When monoclinic In$_3$Ga$_3$As$_2$P$_3$Sb (space group Pm) is calculated with PBEsol+D3(BJ) (remark: doubtful: it includes the strain energy of another functional's geometry), the E$_{mix}$ (ref. In$_3$Ga$_3$As$_5$Sb and In$_3$Ga$_3$P$_5$Sb, both Pm) is 4.752 meV/atom.